{"compound": "elementary step *PH → *H + *P on the Co/Si-terminated (100) surface of CoSi", "method": "harmonic transition-state theory on RPBE//rev-vdW-DF2", "log₁₀ of the forward rate constant kf (s⁻¹) at 200 °C": 13.0, "log₁₀ of the forward rate constant kf (s⁻¹) at 300 °C": 13.0, "log₁₀ of the forward rate constant kf (s⁻¹) at 400 °C": 13.1, "log₁₀(k_−1/s⁻¹), reverse step, per site with θ = 1 for each reacting adsorbate, T = 300 °C": 12.3}
{"compound": "amorphous oxide with a metal composition of In:Ga:Zn = 1:1:4", "system": "O atom (bonded to 2 Ga and 1 Zn; 4.00 Å from the defect) at an O vacancy holding two H (charge 0; as two H on metals; the missing O was bonded to 4 Zn; nearest metals Zn at 1.9 Å, Zn at 2.0 Å, Zn at 2.1 Å, Zn at 2.1 Å and Zn at 3.7 Å)", "method": "LAK on r2SCAN geometries", "remark": "such values missed their lab check; a learned potential made the glass; includes a lasting rearrangement of the glass", "¹⁷O quadrupolar coupling constant C_Q [MHz]": 4.92}
{"compound": "V_OH defect (one H inside an O vacancy) in a-In-Ga-Zn-O with In:Ga:Zn = 3:2:1", "system": "mean over 3 sites with 2 In + 2 Ga around the site, Fermi level at the conduction band minimum, against ½O2 and ½H2", "method": "HSE06", "remark": "a learned potential made the glass; not checked against measurements", "formation energy in charge state +1 [eV]": 3.23}
{"compound": "interstitial F in amorphous In-Ga-Zn-O with an In:Ga:Zn atomic ratio of 3:1:2", "system": "at a site where it rests at charge -1 as a fluoride ion, with F bonded to Zn at 2.06 Å, In at 2.11 Å, Fermi level at the conduction band minimum, against ½F2", "method": "HSE06 (relaxed in HSE06)", "remark": "a learned potential made the glass; not checked against measurements; one site in one model; includes a lasting rearrangement of the glass", "formation energy in charge state -1 [eV]": -2.69}
{"compound": "orthorhombic Pca2_1 HfO₂:Y (6.25% of cation sites) with compensating vacancies on 1.56% and additional uncompensated vacancies on 3.12% of the O sites", "system": "stress-free, one quasi-random Hf30Y2O61 cell, single domain, axis 1 the long one and 3 along the polarization as counted from fluorite", "method": "r2SCAN", "remark": "not checked against measurements; an electronic state is unsure", "piezoelectric coefficient d33 [pm/V]": -2.3, "piezoelectric coefficient d31 [pm/V]": -2.6, "piezoelectric coefficient d32 [pm/V]": -1.5, "piezoelectric coefficient d15 [pm/V]": -2.6, "piezoelectric coefficient d24 [pm/V]": 6.1, "d33,f of a substrate-clamped film along the c axis [pm/V]": -3.64}
{"compound": "gaseous BMe(AsH3)", "system": "name: (arsine)(methyl)boron", "method": "PBE0-D3(BJ)//ωB97X-D3(BJ)", "remark": "not checked against measurements; the ion is at best metastable", "anion vertical detachment energy [eV]": 0.74}
{"compound": "clean Si(001)-2×1 covered by a two-atomic-layer Ge overlayer", "system": "neutral Sn atom on Si's site, 2.36 nm² cell", "method": "r2SCAN+rVV10", "remark": "this method missed its lab check", "E(layer 3, between dimer rows) − E(layer 9) [eV]": -0.30, "E_seg(9→4), inter-row site, negative = favourable [eV]": -0.17, "E_seg(9→4), site below a dimer row, negative = favourable [eV]": 0.03, "layer-9-to-layer-6 segregation energy, negative values favour segregation [eV]": -0.02}
{"compound": "P21/c Hf₀.₅Zr₀.₅O₂ with 6.25% of the cations replaced by La and 6.25% by Ta", "system": "clamped to the polar phase's (001) plane at -2% biaxial strain, in its own lowest orientation, one quasi-random Hf14Zr14La2Ta2O64 cell", "method": "PBEsol", "remark": "not checked against measurements", "smallest pseudocubic lattice constant [angstrom]": 4.970, "intermediate pseudo-cubic cell parameter [angstrom]": 5.158, "longest pseudocubic axis [angstrom]": 5.415}
{"compound": "electron-impact fragmentation of IrO(OH) gas into the cation Ir(OH)⁺ and the atomic anion O⁻", "method": "PBE0-D3(BJ)//ωB97X-D3(BJ)", "remark": "not checked against measurements", "Eth (thermochemical, 0 K) [eV]": 12.94}
{"compound": "monoclinic Al₇BN₈", "space_group": "Cm, #8", "system": "Ga incorporated on the Al sublattice, an ordered alloy, on the 4b site with 4 N neighbours at a mean 1.90 Å, with the pure elements as reservoirs", "method": "r2SCAN with HSE06 band edges", "remark": "not checked against measurements", "defect formation energy at mid-gap [eV]": 1.92, "equilibrium charge state for a mid-gap Fermi level [e]": 0.00}
{"compound": "the reaction Al(CH3CH(CH2)CH3)F* → Al(CH3CH(CH2)CH3)* + F* on Al/Ni-terminated NiAl(110)", "method": "rev-vdW-DF2", "remark": "this method missed its lab check; the top lies below the separated reactants or products", "activation barrier relative to the adsorbed reactant [eV]": 0.70}
{"compound": "CoSi2", "space_group": "Fm-3m", "system": "cleavage on the (100) plane, fluorite-type structure, cut between atomic planes 1.33 Å apart, with Co outermost on one side and Si on the other", "method": "RPBE on rescaled r2SCAN geometries", "remark": "not checked against measurements; may be of another magnetic state", "relaxed cleavage energy (sum over both faces, 1×1 cell) [J/m^2]": 4.18, "ideal work of separation W_sep to create two unrelaxed surfaces [J/m^2]": 4.24, "rigid-block cohesive strength estimated at the separation of maximum traction in r2SCAN [GPa]": 25.8}
{"compound": "isolated slab with 8 metal-atom layers built from bulk P42/nmc HfO₂ in the (112) orientation", "system": "indexed on a 3.6 × 3.6 × 5.2 Å cell, with 1 × (O replaced by NH) on each face per 36 Å² cell", "method": "r2SCAN+rVV10", "remark": "not checked against measurements; it may have no barrier to the lower form; only metastable", "⟨M–NH⟩ bond length for surface NH shared by 2 metal centers [angstrom]": 2.15, "avg. NH Bader charge (at the surface, bound to 2 cations) [e]": -1.17, "avg. bond length of surface O (CN = 3) [angstrom]": 2.15, "⟨q_Bader⟩ of surface O_3c [e]": -1.31}
{"compound": "hexagonal Ti (titanium)", "space_group": "P6₃/mmc, #194", "system": "vacancy-assisted Si migration, on Ti's site, paired with a vacancy of Ti", "method": "optB86b-vdW on r2SCAN geometries", "remark": "the same calculation in r2SCAN missed its lab check on differences between solutes", "intrinsic diffusion activation energy (equilibrium vacancies) [eV]": 3.17, "activation energy for diffusion with a frozen-in vacancy concentration [eV]": 0.99}
{"compound": "Hf₀.₅Zr₀.₅O₂ (Pca2₁)", "system": "(001) film at +1% biaxial strain, one quasi-random Hf16Zr16O64 cell, uniform polarization reversal with the polar and spacer layers swapping roles", "method": "r2SCAN", "remark": "not checked against measurements", "switched charge density along c divided by two (Ps) [μC cm⁻²]": 48.0}
{"compound": "a-InZnO (In:Zn = 1:3)", "system": "Zn atom (bonded to 4 O; 3.76 Å from the defect) at an O vacancy holding one H (charge +1; as H on metal; the missing O was bonded to 3 In and 1 Zn; nearest metals Zn at 2.0 Å, In at 2.1 Å, In at 2.2 Å, In at 2.7 Å and Zn at 2.8 Å)", "method": "r2SCAN", "remark": "not checked against measurements; a learned potential made the glass; without the cell's charged background, about 0.2 eV higher per unit of positive charge; with the core hole its sign may differ", "initial-state Zn 1s core-level binding energy shift relative to the Zn average in the defect-free film [eV]": -0.35, "initial-state chemical shift of the Zn 1s XPS binding energy from the same atom's defect-free value [eV]": -0.12}
{"compound": "TiN", "space_group": "Fm-3m", "system": "dissolved Li, rich limits set by the pure elements or spontaneous vacancies, ignoring other compounds", "method": "RPBE on r2SCAN geometries", "remark": "the same calculation in r2SCAN missed its lab check", "Q (V_Ti mechanism, equilibrium, Ti-rich, from the most stable site) [eV]": 4.86, "activation energy for Ti-vacancy-mediated diffusion at equilibrium under N-rich conditions, referenced to the most stable site [eV]": 3.09}
{"compound": "cubic LaRhSi", "space_group": "P2₁3, #198", "system": "r2SCAN structure", "method": "r2SCAN", "ballistic conductance per unit area across the (001) plane [×10¹⁵ S/m²]": 0.197, "ballistic conductance per unit area across the (110) plane [×10¹⁵ S/m²]": 0.198, "ballistic conductance per unit area across the (111) plane [×10¹⁵ S/m²]": 0.202}
{"compound": "reaction Co(iPr-amd)2(g) + 3/2 Al(CH3)2Cl(g) → CoAl(s) + 1/2 AlCl3(g) + 17/6 CH3CHCH2(g) + 2 CH3CN(g) + 2 HCN(g) + 9/2 CH4(g)", "system": "iPr-amd: N,N'-diisopropylacetamidinate", "method": "ωB97M-V with measured sublimation enthalpies and rev-vdW-DF2's formation energy of the solid", "remark": "this method missed its lab check", "heat of reaction at 298 K (ΔH) [eV]": 2.66}
{"compound": "CH₂OH adspecies on the Al termination of Al₃Ta(110)", "method": "rev-vdW-DF2", "adsorbate net charge from Bader charge analysis [e]": -0.86, "ΔΦ_ads at an area of 1.4 nm² per adsorbate [eV]": -0.28, "highest harmonic vibrational frequency of the adsorbate [cm-1]": 3598}
{"compound": "freestanding (111)-oriented cubic Fm-3m ZrO₂ thin film with a thickness of 5 cation layers", "system": "at -1.5% biaxial strain, bare, held to its symmetry", "method": "r2SCAN+rVV10", "remark": "not checked against measurements; keeps its phase only while its symmetry is held", "cation interlayer distance d_1,2, counted from the surface and averaged over the two sides of the slab [angstrom]": 2.943, "cation interlayer distance d_2,3, counted from the surface and averaged over the two sides of the slab [angstrom]": 2.997}
{"compound": "cubic Ag (elemental silver)", "space_group": "Fm-3m, #225", "system": "Ga substituting for Ag at an intrinsic stacking fault (ISF) on (111)", "method": "RPBE on rescaled r2SCAN geometries (VASP)", "remark": "not checked against measurements", "E_seg at the site nearest the fault plane, negative for binding [eV]": -0.011}
{"compound": "gas-phase ion-pair formation e⁻ + InMe2(NH2) → InMe2⁺ + NH2⁻ + e⁻", "method": "CCSD(T)//ωB97X-D3(BJ)", "remark": "not checked against measurements", "Eth (thermochemical, 0 K) [eV]": 8.44}
{"compound": "otherwise H-covered Si(110)", "system": "band of the bend of SiH bonded to three Si (4 modes per cell) at the reacting site before the step SiH3Cl(g) → SiH3* + Cl* (at two bonded surface atoms (bare Si and bare Si)), 1.3 nm² cell", "method": "PBEsol", "remark": "not checked against measurements", "IR intensity per cell with the field normal to the surface [km/mol]": 1.4}